PbZn3Hg2S5Se (Cm) / DFT (PBEsol) / G_VRH: 15.65 GPa / aggregate Young's modulus Y (VRH): 42.73 GPa / Poisson's ratio (Hill): 0.365 / longitudinal sound velocity vl (polycrystalline): 3.438 km/s / polycrystalline shear wave velocity: 1.584 km/s
Al2TeSe4 (I4/m) / PET-OMAD-S (machine-learned potential) / G_VRH: 22.00 GPa / aggregate Young's modulus Y (VRH): 50.46 GPa / C11: 46.67 GPa / C12: -0.65 GPa / C13: 13.81 GPa / C33: 84.18 GPa